Simulation summary

Q: What does vdW-DF2 give for Co$_2$Ir$_4$Ru$_3$ in Immm (remark: doubtful: it includes the strain energy of another functional's geometry)?
A: The enthalpy of mixing ΔH$_{mix}$ from the I4/mmm end members Ir$_4$Co$_5$ and Ir$_4$Ru$_5$ is 17.38 meV per atom.